First-principles data

r2SCAN+rVV10 run on B2 AuTi (remark: doubtful) finished: magnetic moment = 0.57 μB per atom
BEEF-vdW run on Sn3Rh2RuU3 [P-6, hexagonal], +1.5% (0001) biaxial strain, out-of-plane dimension fixed finished: magnetic moment = 0.69 μB per atom